Simulation summary

| formula | symmetry | case | theory | remark | result |
|---|---|---|---|---|---|
| Si dangling bond back-bonded to three C atoms near the SiO2/4H-SiC(11-20) interface | - | 0.8 Å into the 4H-SiC from interface 2, total charge 0, reaction: Si-H → bare Si + H in a nearby bond | HSE | one path at one site in one model; the bonds that change differ from those named; an end point may not be fully relaxed; a higher saddle may be missing; more than one step, with one saddle converged; this method missed its lab check | energy barrier from the initial state to the transition state 4.17 eV |
| Nb2B3 | Cmcm | r2SCAN structure, axes c < a < b | GGA-PBEsol | - | ballistic conductance per unit area across the (111) plane 0.733 ×10¹⁵ S/m² |
| elementary step CH3CH2CH3* + * → CH3CH2CH2* + H* on NbSi2(10-12) with Si termination | - | - | harmonic transition-state theory on rev-vdW-DF2 | this method missed its lab check on barriers | log10 of the rate constant of the forward reaction in s⁻¹ at 200 °C -0.2; log10 of the rate constant of the forward reaction in s⁻¹ at 300 °C 1.9; log10 of the rate constant of the forward reaction in s⁻¹ at 400 °C 3.3; log10 k_b (s⁻¹ per site, unit coverages) at 300 °C -0.8; log10 of the reaction probability per gas-surface collision at 300 °C -10.7 |
| Ba3Ge5 | Cmcm | r2SCAN-optimized geometry with lattice parameters b < a < c | r2SCAN with spin–orbit coupling | - | ballistic conductance per unit area across the (001) plane 0.208 ×10¹⁵ S/m²; ballistic conductance per unit area across the (100) plane 0.183 ×10¹⁵ S/m²; ballistic conductance per unit area across the (010) plane 0.181 ×10¹⁵ S/m²; ballistic conductance per unit area across the (110) plane 0.198 ×10¹⁵ S/m²; ballistic conductance per unit area across the (101) plane 0.207 ×10¹⁵ S/m²; ballistic conductance per unit area across the (011) plane 0.206 ×10¹⁵ S/m² |
| surface reaction Al(N(CH3)2)Cl2(ads) → AlCl2(ads) + N(CH3)2(ads) on the Al termination of Al3Ta(110) | - | - | optB88-vdW//rev-vdW-DF2 | this method puts whole depositions too far uphill | reaction energy relative to isolated adsorbed species, without coadsorbate interactions 0.70 eV |
| clean Ir(111) surface | - | surface Ir atom (bonded to H and 9 Ir; 0.1 Å above the adsorbate-free surface's top heavy atom) beside adsorbed atomic H, adsorbed at a surface density of 0.98 × 10¹⁴ per cm² | r2SCAN ΔSCF on r2SCAN+rVV10 geometries | - | Ir 4f7/2 core-level binding energy (CLBE, Fermi-level reference, aligned to one measured peak) 60.55 eV; ΔBE(Ir 4f7/2) vs. the substrate peak -0.26 eV; initial-state contribution to the Ir 4f7/2 core-level shift relative to the substrate peak -0.43 eV; core-hole screening contribution to the Ir 4f7/2 BE shift relative to the substrate signal 0.17 eV |
| amorphous In-Ga oxide (In:Ga = 2:1) | - | O atom (bonded to 2 In and 1 Ga; 2.82 Å from the defect) at an O vacancy holding one H (charge +1; as H on metal; the missing O was bonded to 2 In and 1 Ga; nearest metals Ga at 1.9 Å, In at 2.0 Å, In at 2.1 Å, Ga at 3.4 Å and In at 3.6 Å) | r²SCAN | such values missed their lab check; a learned potential made the glass | ¹⁷O NMR quadrupolar coupling parameter C_Q 3.14 MHz; EFG asymmetry parameter η 0.18 |
| amorphous-phase In2O3 | - | O atom (bonded to 3 In; 3.83 Å from the defect) (the lower in shift of 2 such) at an O vacancy (charge +2; the missing O was bonded to 3 In; nearest metals In at 2.4 Å, In at 2.6 Å, In at 2.8 Å, In at 3.8 Å and In at 3.9 Å) | r²SCAN | not checked against measurements; a learned potential made the glass; without the cell's charged background, about 0.2 eV higher per unit of positive charge; with the core hole its sign may differ | ΔE_B(O 1s, initial state) with respect to the pristine-film O average -0.08 eV; O 1s BE shift (initial state only, same atom, defective minus pristine) 0.20 eV |
| amorphous Ru50Ta50 with one added Cu atom | - | largest-void insertion with ionic relaxation, mean of the per-site values | r²SCAN | not checked against measurements; a learned potential made the glass | incorporation energy with respect to bulk Cu 0.39 eV; transition-state solution energy for the easiest hop, relative to bulk copper 1.55 eV |
| (001)-oriented polar orthorhombic Hf0.5Zr0.5O2 (space group Pca2_1) between short-circuited (110)-oriented molybdenum electrodes | - | 8 cation planes thick, ordered alloy, bcc Mo strained to fit the film, single domain, polarization counted from cubic fluorite, with Si in place of all the outermost cations at its top interface, at the top electrode | LDA on r2SCAN+rVV10 geometries | the same calculation in r2SCAN+rVV10 missed its lab check; an interface reacted; includes any change in the interface's bonding | switching-induced shift of the electron injection barrier (P away from minus toward the electrode) 0.61 eV |
| gaseous Sr(O2CH)2⁻ | - | doublet, anion of: bis(formato)strontium | ωB97X-D3(BJ) | - | ZPE 1.236 eV |
| monoclinic HfO2 | P21/c | interstitial B, overall spin moment 0 μB when the defect charge is +3, 1 μB when it is +2, metastable arrangement when it is +3 | r²SCAN | one charge is never the lowest (negative U); the carrier changes its orbital on the way; the host also self-traps holes; such barriers missed their lab check, and real ones can be far lower | height of the crossing point above the initial-state minimum in the configuration coordinate diagram, hole capture at q = +2 0.31 eV |
| N replacing one Se atom in an isolated Janus WSSe monolayer of 2H type | - | - | dielectric-dependent range-separated hybrid r2SCAN | such values missed their lab check | transition level ε(0/+1) measured from the VBM 0.19 eV; donor ionization energy (0/+1) 2.58 eV; ε(+1/0) − E_vac -5.93 eV; acceptor ionization energy (-1/0) 1.21 eV; transition level ε(-1/0) measured down from the CBM 1.55 eV; ε(0/-1) − E_vac -4.91 eV |
| W self-diffusion along the Σ7 (321)[-111] symmetric tilt grain boundary in bcc W | - | - | r²SCAN | this method missed its lab check | V_W migration barrier along [-111] 1.67 eV; V_W migration barrier along [1-45] 1.84 eV; tungsten self-interstitial migration barrier, [-111] direction 0.72 eV; tungsten self-interstitial migration barrier, [1-45] direction 3.75 eV |
| hydrogenated amorphous silicon carbonitride (SiCN:H) with 39% H (modelled as Si36N22C28H54) | - | reaction Si-H + CH3OH → Si-OCH3 + H2 of one molecule with one Si-H bond, at one 1.49 Å bond picked as typical, with the attacked Si bonded to 2 H and 2 C, and the leaving H to 1 Si | r2SCAN on r2SCAN+rVV10 geometries | not checked against measurements; the glass is a bond-switching model | energy of the unreacted molecule adjacent to the bond vs. the isolated molecule and guest-free glass -0.22 eV |
| amorphous In-Zn oxide (In:Zn = 1:2) | - | O atom (bonded to 3 In and 1 Zn; 2.80 Å from the defect) at an O vacancy holding two H (charge 0; as two H on metals; the missing O was bonded to 2 In and 2 Zn; nearest metals Zn at 1.9 Å, In at 2.1 Å, In at 2.2 Å, Zn at 3.0 Å and Zn at 3.3 Å) | HSE06 on r2SCAN geometries | such values missed their lab check; a learned potential made the glass | ¹⁷O NMR quadrupolar coupling parameter C_Q 2.61 MHz |
| O vacancy with 2 F added, near the interface between amorphous SiO2 and the amorphous InGaZnO4 beneath it (model 2) | - | 6.6 Å into the a-InGaZnO4 from interface 1 | HSE | one site in one model; shallow levels aren't counted | stable charge state q for any E_F in the a-InGaZnO4 gap 0.00 e |
| Ar + W system (two neutral atoms in free space) | - | lowest electronic state found, relative to the separated-atom limit | scalar-relativistic ωB97M-V | not checked against measurements | two-body interaction energy at 0.7 Å separation 587.3 eV; two-body interaction energy at 0.8 Å separation 358.5 eV; two-body interaction energy at 0.9 Å separation 222.9 eV |
| amorphous In-Ga-Zn oxide (In:Ga:Zn = 1:2:1) | - | O atom (bonded to 3 Ga and 1 Zn; 3.45 Å from the defect) at an O vacancy holding one H (charge -1; as H on metal; the missing O was bonded to 3 Ga; nearest metals Ga at 1.4 Å, Zn at 2.0 Å, Ga at 2.3 Å, Zn at 3.0 Å and Ga at 3.2 Å) | r²SCAN | not checked against measurements; a learned potential made the glass; metals trap two of the electrons, and in HSE06 such forms are almost never as stable as charge +1; without the cell's charged background, about 0.2 eV higher per unit of positive charge; with the core hole its sign may differ | ΔE_B(O 1s, initial state) with respect to the pristine-film O average -0.12 eV; O 1s BE shift (initial state only, same atom, defective minus pristine) -0.07 eV |
| Sc,Ta-codoped polar orthorhombic ZrO2 (Pca2₁) with 12.5% Sc and 12.5% Ta on the cation sites | - | at zero stress, one Zr24Sc4Ta4O64 SQS realization, spatially uniform switching, roles of polar and spacer layers exchanged | r²SCAN | not checked against measurements | energy difference between the reversed and initial states at fixed dopant positions 2.5 meV per formula unit; spontaneous polarization P_s (half the switched charge along c) 51.8 μC cm⁻² |
| 5-layer stack of GaSe in AbbA BccB CaaC AbbA BccB stacking | - | site letters run upward through the stack, cations lowercase and anions uppercase | LDA | not checked against measurements | valence-band maximum (VBM) vs. vacuum above the slab -5.321 eV; E_C − E_vac,top -4.219 eV |
| gaseous Ge(CH2SiMe3)Cl3⁻ | - | doublet, anion of: trichloro(trimethylsilylmethyl)germane | ωB97X-D3(BJ) | - | ZPE 3.870 eV |
| bare Cu(111) surface | - | ordered monolayer of the thiol C11H25NS (R-SH → RS* + ½ H2, R = 11-aminoundecyl), molecular coverage 5.21 nm⁻², 2 per periodic cell | optB88-vdW on rev-vdW-DF2 geometries | not checked against measurements; without the metal adatoms that real thiolates bind | reaction energy per molecule relative to the uncoated surface and gas-phase molecules (negative = favorable) -2.45 eV |
| Al(CH3)2F adsorbed on Al-terminated Al3Ti(110) | - | - | RPBE//rev-vdW-DF2 | the same calculation in rev-vdW-DF2 missed its lab check; some starts fell apart, so it may be short-lived | energy of adsorption (negative = exothermic) -0.57 eV; formation energy relative to Al(s), CH4(g), HF(g) and H2(g) -0.53 eV |
| wurtzite ZnO | P63mc | interstitial O, charge +1, spin 1/2, about C1 symmetry, nucleus: Zn with 4 O at 1.97 to 1.98 Å, 2.92 Å from the atom with the most spin | DD-PBE0 on HSE06 geometries | - | eQV_zz/h (⁶⁷Zn) -2.09 MHz; integrated spin magnetization in the atom's Voronoi volume 0.000 electrons |
| initially bare Mo(110), after adsorbing 3.6 Cl per nm² | - | 0.84 nm² cell | r2SCAN+rVV10 | from a provisional projection | ⟨ICOHP⟩ of Cl–Mo bonds, added Cl bound to 3 Mo -2.03 eV; mean ICOBI per Cl–Mo bond, added Cl with 3 Mo neighbours 0.29 |
| trigonal LiNbO3 | - | In substituting for Nb | HSE | a further charge may be stable | lowest stable net charge -2 e |
| InGaZnO4 (amorphous, quench rate = 3 K/ps) | - | O atom (bonded to 1 In and 2 Ga at 1.82 to 2.23 Å), quenched structure 4, no defects | r²SCAN | such values missed their lab check; a learned potential made the glass | ¹⁷O NMR quadrupolar coupling parameter C_Q 5.38 MHz; EFG asymmetry parameter η 0.38 |
| clean AlAs(110) | - | reaction P (adatom) + As (top layer) → P (top layer) + As (adatom) (an adatom's exchange into the top layer), 1.36 nm² cell | HSE06-D3(BJ)//r2SCAN+rVV10 | not checked against measurements; a lower path may exist | activation energy E_a 0.70 eV; reverse barrier 0.77 eV |
| Rh2Si2Y | I4/mmm | geometry optimized at the r²SCAN level | r2SCAN with spin–orbit coupling | - | ballistic conductance per unit area across the (001) plane 0.584 ×10¹⁵ S/m²; ballistic conductance per unit area across the (100) plane 0.421 ×10¹⁵ S/m²; ballistic conductance per unit area across the (110) plane 0.410 ×10¹⁵ S/m²; ballistic conductance per unit area across the (101) plane 0.445 ×10¹⁵ S/m²; ballistic conductance per unit area across the (111) plane 0.433 ×10¹⁵ S/m² |
| A15 Zr3Au | Pm-3n | r2SCAN structure | LAK | - | average Fermi velocity 3.87 ×10⁵ m/s |
| wurtzite CoO(0001) with 5.7 bridging OH per nm² (a model of cobalt's native oxide) | - | reaction O-H* + MoO2Cl2 → O-MoO2Cl* + HCl, 1.40 nm² cell, gas at 10 Pa | transition-state theory on HSE06-D3(BJ)//r2SCAN+rVV10 | r2SCAN+rVV10 missed its lab check on sticking probabilities; a lower path may exist; a structure isn't fully relaxed; includes a rearrangement of the surface; other bonds change too | Arrhenius activation energy of the reaction from the adsorbed state at 250 °C 1.50 eV; log k (base 10, k in s⁻¹) for the surface reaction from the adsorbed state at 250 °C -2.4 |